Calculated properties

r2SCAN predicts that triclinic Cd2GeSe4 (space group P1) has an energy relative to the I-42m order of 72.25 meV/atom.